DFT results

BaMo3Se3 (P63/m)
functional: DFT (r2SCAN)
mean Bader basin volume (Ba): 26.6 Å³
mean Bader basin volume (Mo): 14.9 Å³
mean Bader basin volume (Se): 29.2 Å³

Au6AlGe2 (C2/m)
functional: DFT (r2SCAN)
mean Bader basin volume (Au): 20.8 Å³
mean Bader basin volume (Al): 7.2 Å³
mean Bader basin volume (Ge): 15.9 Å³

MnFeF4 (Pnc2)
functional: r2SCAN+U
mean Bader basin volume (Mn): 10.1 Å³
mean Bader basin volume (Fe): 9.8 Å³
mean Bader basin volume (F): 13.9 Å³

SrRh4Sn6 (I-42m)
functional: DFT (r2SCAN)
mean Bader basin volume (Sr): 18.3 Å³
mean Bader basin volume (Rh): 20.3 Å³
mean Bader basin volume (Sn): 23.0 Å³

Sr3AgZn3 (C2/m)
functional: DFT (r2SCAN)
mean Bader basin volume (Sr): 23.2 Å³
mean Bader basin volume (Ag): 30.4 Å³
mean Bader basin volume (Zn): 32.9 Å³

LaMg6Zn2 (P4/mmm)
functional: DFT (r2SCAN)
mean Bader basin volume (La): 26.5 Å³
mean Bader basin volume (Mg): 17.0 Å³
mean Bader basin volume (Zn): 37.6 Å³

TiZn2Ga (P4/mmm)
functional: DFT (r2SCAN)
mean Bader basin volume (Ti): 10.9 Å³
mean Bader basin volume (Zn): 15.2 Å³
mean Bader basin volume (Ga): 17.3 Å³

C16H16ClN3O4 (P-1)
functional: r2SCAN+rVV10
mean Bader basin volume (C): 8.8 Å³
mean Bader basin volume (H): 6.4 Å³
mean Bader basin volume (O): 16.2 Å³
mean Bader basin volume (N): 12.5 Å³
mean Bader basin volume (Cl): 30.7 Å³

Sr3Ni4Ga2 (C2/m)
functional: DFT (r2SCAN)
mean Bader basin volume (Sr): 20.5 Å³
mean Bader basin volume (Ni): 20.6 Å³
mean Bader basin volume (Ga): 22.0 Å³

C6H5Cl2NO (P21/c)
functional: r2SCAN+rVV10
mean Bader basin volume (C): 9.2 Å³
mean Bader basin volume (H): 4.7 Å³
mean Bader basin volume (O): 16.8 Å³
mean Bader basin volume (N): 12.6 Å³
mean Bader basin volume (Cl): 31.7 Å³

ScMgRh (I4mm)
functional: DFT (r2SCAN)
mean Bader basin volume (Sc): 12.6 Å³
mean Bader basin volume (Mg): 8.7 Å³
mean Bader basin volume (Rh): 34.0 Å³

BaRh4Sb12 (Im-3)
functional: r2SCAN+rVV10
mean Bader basin volume (Ba): 25.4 Å³
mean Bader basin volume (Rh): 19.7 Å³
mean Bader basin volume (Sb): 25.7 Å³